First-principles data

Meep, on PBEsol predicts that Ba3In [P6_3/m, #176] (gap: HSE06, wavelength: 365, period: 100, width: 30, height: 150) has an ER of the wire-grid polarizer (WGP) at 365 nm of 17.0 dB and a wire-grid polarizer transmittance at 365 nm of 62 %. a fit to the RPA's screening (on r2SCAN's bands) predicts that O4PbZr [I4_1/a, #88] has a range-separation parameter μ of 1.42 Å⁻¹.